DFT results

amorphous gallium zinc oxide with an atomic Ga:Zn ratio of 2:1, O atom (neighbours Ga at 1.86 Å (which has 4 O), Ga at 1.90 Å (4 O), Ga at 1.92 Å (2 O); 2.77 Å from the defect) at an O vacancy holding one H (charge 0; as H on metal; the missing O was bonded to 2 Ga and 1 Zn; nearest metals Zn at 1.7 Å, Ga at 2.1 Å, Ga at 2.5 Å, Ga at 3.0 Å and Ga at 3.2 Å) by LAK on r2SCAN geometries (remark: a learned potential made the glass; it may ionize in a larger cell; this form is never the stable one in HSE06) → net s spin on the atom (in its PAW sphere) 0.007 electrons, net p spin on the atom (in its PAW sphere) 0.045 electrons
a-InGaZnO (In:Ga:Zn = 1:2:1), O atom (neighbours Ga at 1.84 Å (which has 3 O), Ga at 1.88 Å (5 O), Zn at 2.01 Å (4 O), Zn at 2.49 Å (5 O); 4.88 Å from the defect) at an O vacancy holding one H (charge 0; as H on metal; the missing O was bonded to 1 In and 2 Ga; nearest metals Ga at 1.8 Å, Ga at 2.3 Å, Ga at 3.1 Å, In at 3.4 Å and Ga at 3.5 Å) by HSE06 on r2SCAN geometries (remark: a learned potential made the glass; this form is never the stable one in HSE06) → net s spin on the atom (in its PAW sphere) 0.010 electrons, net p spin on the atom (in its PAW sphere) 0.070 electrons
low-density a-InGaZnO₄ model with ρ = 5.53 g·cm⁻³, O atom (neighbours In at 2.05 Å (which has 5 O), In at 2.05 Å (4 O), In at 2.19 Å (6 O); 3.08 Å from the defect) at an O vacancy with one H 2.4 Å away (charge 0; as H on metal; the missing O was bonded to 2 In and 1 Zn; the metals nearest to the vacant site are In at 1.9 Å, In at 2.3 Å, Zn at 2.4 Å, In at 3.2 Å and Zn at 3.3 Å) by r2SCAN (remark: a learned potential made the glass; this form is never the stable one in HSE06) → net s spin on the atom (in its PAW sphere) 0.004 electrons, net p spin on the atom (in its PAW sphere) 0.082 electrons
amorphous gallium zinc oxide with an atomic Ga:Zn ratio of 1:2, Zn atom (neighbours O at 1.90 and 1.93 Å; nearest metal Zn at 2.59 Å; 2.83 Å from the defect) at an O vacancy holding one H (charge 0; as H on metal; the missing O was bonded to 1 Ga and 3 Zn; nearest metals Ga at 2.0 Å, Zn at 2.0 Å, Zn at 2.5 Å, Zn at 2.5 Å and Zn at 2.8 Å) by LAK on r2SCAN geometries (remark: a learned potential made the glass; this form is never the stable one in HSE06) → net s spin on the atom (in its PAW sphere) 0.080 electrons, net p spin on the atom (in its PAW sphere) 0.060 electrons, net d spin on the atom (in its PAW sphere) 0.006 electrons
a-InGaZnO (In:Ga:Zn = 3:2:1), In atom (neighbours O at 2.06, 2.06, 2.14, 2.25 and 2.26 Å; nearest metal Ga at 2.89 Å; 2.01 Å from the defect) at an O vacancy with one H 3.4 Å away (charge 0; as H on metal; the missing O was bonded to 2 In and 2 Ga; the metals nearest to the vacant site are Ga at 1.9 Å, In at 2.0 Å, Zn at 2.2 Å, Ga at 2.9 Å and Zn at 3.7 Å) by LAK on r2SCAN geometries (remark: a learned potential made the glass; this form is never the stable one in HSE06) → net s spin on the atom (in its PAW sphere) 0.010 electrons, net p spin on the atom (in its PAW sphere) 0.011 electrons, net d spin on the atom (in its PAW sphere) 0.009 electrons
amorphous In-Ga-Zn oxide (In:Ga:Zn = 1:4:1), In atom (neighbours O at 2.11, 2.14, 2.19, 2.21, 2.33 and 2.45 Å; nearest metal Ga at 3.04 Å; 4.19 Å from the defect) at an O vacancy holding one H (charge 0; as H on metal; the missing O was bonded to 2 Ga and 1 Zn; nearest metals Ga at 1.8 Å, Ga at 1.9 Å, Zn at 2.1 Å, Zn at 3.5 Å and In at 3.7 Å) by HSE06 on r2SCAN geometries (remark: a learned potential made the glass; it may ionize in a larger cell; this form is never the stable one in HSE06) → net s spin on the atom (in its PAW sphere) 0.002 electrons, net p spin on the atom (in its PAW sphere) 0.000 electrons, net d spin on the atom (in its PAW sphere) 0.000 electrons
amorphous In-Ga-Zn oxide (In:Ga:Zn = 1:1:4), H atom (neighbours Ga at 1.68 Å (which has 3 O), Zn at 1.75 Å (3 O); nearest O at 2.78 and 2.83 Å) at an O vacancy holding one H (charge 0; as H on metal; the missing O was bonded to 1 Ga and 2 Zn; nearest metals Ga at 1.9 Å, Zn at 2.0 Å, Zn at 2.3 Å, In at 2.8 Å and Zn at 3.5 Å) by HSE06 on r2SCAN geometries (remark: a learned potential made the glass; it may ionize in a larger cell; this form is never the stable one in HSE06) → net s spin on the atom (in its PAW sphere) 0.012 electrons
Ga₂O₃ with an amorphous structure, Ga atom (neighbours O at 1.85, 1.89 and 1.98 Å; nearest metal Ga at 3.14 Å; 2.42 Å from the defect) with the most spin in its sphere at an O vacancy with one H 3.4 Å away (charge 0; as H on metal; the missing O was bonded to 3 Ga; the metals nearest to the vacant site are Ga at 2.2 Å, Ga at 2.4 Å, Ga at 2.6 Å, Ga at 3.1 Å and Ga at 3.3 Å) by LAK on r2SCAN geometries (remark: a learned potential made the glass; this form is never the stable one in HSE06) → net s spin on the atom (in its PAW sphere) 0.229 electrons, net p spin on the atom (in its PAW sphere) 0.135 electrons, net d spin on the atom (in its PAW sphere) -0.005 electrons
amorphous gallium zinc oxide with an atomic Ga:Zn ratio of 1:1, O atom (neighbours Ga at 1.84 Å (which has 4 O), Zn at 1.98 Å (4 O), Zn at 2.02 Å (3 O), Zn at 2.08 Å (5 O); 3.36 Å from the defect) at an O vacancy holding one H (charge 0; as H on metal; the missing O was bonded to 1 Ga and 3 Zn; nearest metals Zn at 1.8 Å, Ga at 1.9 Å, Zn at 1.9 Å, Zn at 2.0 Å and Zn at 3.7 Å) by HSE06 on r2SCAN geometries (remark: a learned potential made the glass; it may ionize in a larger cell; this form is never the stable one in HSE06) → net s spin on the atom (in its PAW sphere) 0.006 electrons, net p spin on the atom (in its PAW sphere) 0.034 electrons
a-InGaZnO (In:Ga:Zn = 4:2:3), H atom (neighbours In at 1.89 Å (which has 4 O), In at 1.91 Å (4 O); nearest O at 2.78 and 2.85 Å) at an O vacancy holding one H (charge 0; as H on metal; the missing O was bonded to 3 In; nearest metals In at 2.1 Å, In at 2.2 Å, In at 2.3 Å, Ga at 3.0 Å and Zn at 3.4 Å) by LAK on r2SCAN geometries (remark: a learned potential made the glass; it may ionize in a larger cell; this form is never the stable one in HSE06) → net s spin on the atom (in its PAW sphere) 0.007 electrons
amorphous indium zinc oxide with an atomic In:Zn ratio of 1:2, O atom (neighbours Zn at 1.97 Å (which has 4 O), Zn at 2.04 Å (4 O), Zn at 2.04 Å (4 O), In at 2.26 Å (5 O); 2.97 Å from the defect) at an O vacancy with one H 2.4 Å away (charge 0; as H on metal; the missing O was bonded to 2 In and 1 Zn; the metals nearest to the vacant site are In at 1.8 Å, Zn at 1.8 Å, In at 2.4 Å, In at 3.1 Å and Zn at 3.7 Å) by r2SCAN (remark: a learned potential made the glass; this form is never the stable one in HSE06) → net s spin on the atom (in its PAW sphere) 0.005 electrons, net p spin on the atom (in its PAW sphere) 0.075 electrons
a-InGaZnO (In:Ga:Zn = 1:3:6), O atom (neighbours Ga at 1.88 Å (which has 4 O), Ga at 1.90 Å (3 O), Ga at 1.94 Å (4 O); 3.78 Å from the defect) at an O vacancy holding one H (charge 0; as H on metal; the missing O was bonded to 1 Ga and 3 Zn; nearest metals Zn at 1.8 Å, Zn at 2.0 Å, Ga at 2.2 Å, Zn at 2.5 Å and Zn at 3.2 Å) by HSE06 on r2SCAN geometries (remark: a learned potential made the glass; this form is never the stable one in HSE06) → net s spin on the atom (in its PAW sphere) 0.017 electrons, net p spin on the atom (in its PAW sphere) 0.072 electrons
amorphous gallium zinc oxide with an atomic Ga:Zn ratio of 1:5, H atom (neighbours Zn at 1.65 Å (which has 2 O), Zn at 1.73 Å (3 O); nearest O at 2.56 and 2.79 Å) at an O vacancy holding one H (charge 0; as H on metal; the missing O was bonded to 1 Ga and 2 Zn; nearest metals Zn at 1.6 Å, Ga at 1.9 Å, Zn at 1.9 Å, Zn at 3.1 Å and Zn at 3.5 Å) by r2SCAN (remark: a learned potential made the glass; it may ionize in a larger cell; this form is never the stable one in HSE06) → net s spin on the atom (in its PAW sphere) 0.034 electrons
amorphous In-Ga-Zn oxide (In:Ga:Zn = 5:1:6), O atom (neighbours Zn at 1.88 Å (which has 3 O), Zn at 2.01 Å (4 O), Zn at 2.02 Å (4 O), Zn at 2.10 Å (4 O); 2.3 Å from the defect) at an O vacancy with one H 4.0 Å away (charge 0; as H on metal; the missing O was bonded to 4 Zn; the metals nearest to the vacant site are Zn at 1.7 Å, Zn at 1.9 Å, Zn at 2.0 Å, In at 2.5 Å and Zn at 3.2 Å) by HSE06 on r2SCAN geometries (remark: a learned potential made the glass; it may ionize in a larger cell; this form is never the stable one in HSE06) → net s spin on the atom (in its PAW sphere) 0.004 electrons, net p spin on the atom (in its PAW sphere) 0.055 electrons
amorphous In-Ga-Zn oxide (In:Ga:Zn = 10:1:1), In atom (neighbours O at 2.06, 2.07, 2.20 and 2.24 Å; nearest metal In at 2.98 Å; 1.99 Å from the defect) at an O vacancy holding one H (charge 0; as H on metal; the missing O was bonded to 4 In; nearest metals In at 1.9 Å, In at 2.0 Å, In at 2.5 Å, In at 2.9 Å and In at 4.1 Å) by r2SCAN (remark: a learned potential made the glass; it may ionize in a larger cell; this form is never the stable one in HSE06) → net s spin on the atom (in its PAW sphere) 0.053 electrons, net p spin on the atom (in its PAW sphere) 0.041 electrons, net d spin on the atom (in its PAW sphere) 0.008 electrons
a-InGaZnO (In:Ga:Zn = 1:3:2), Ga atom (neighbours O at 1.84, 1.84 and 1.87 Å; nearest metal Zn at 2.79 Å; 1.93 Å from the defect) with the most spin in its sphere at an O vacancy with one H 3.9 Å away (charge 0; as H on metal; the missing O was bonded to 2 Ga and 1 Zn; the metals nearest to the vacant site are Zn at 1.4 Å, Ga at 1.9 Å, Ga at 2.3 Å, Zn at 3.1 Å and Zn at 3.7 Å) by HSE06 on r2SCAN geometries (remark: a learned potential made the glass; this form is never the stable one in HSE06) → net s spin on the atom (in its PAW sphere) 0.079 electrons, net p spin on the atom (in its PAW sphere) 0.116 electrons, net d spin on the atom (in its PAW sphere) 0.009 electrons
a-InGaZnO (In:Ga:Zn = 1:1:2), O atom (neighbours Ga at 1.87 Å (which has 4 O), Zn at 1.90 Å (3 O), In at 2.25 Å (6 O); 3.27 Å from the defect) at an O vacancy holding one H (charge 0; as H on metal; the missing O was bonded to 1 In, 1 Ga and 2 Zn; nearest metals In at 1.6 Å, Zn at 2.3 Å, Zn at 2.4 Å, Ga at 2.4 Å and Ga at 3.5 Å) by HSE06 on r2SCAN geometries (remark: a learned potential made the glass; this form is never the stable one in HSE06) → net s spin on the atom (in its PAW sphere) 0.003 electrons, net p spin on the atom (in its PAW sphere) 0.057 electrons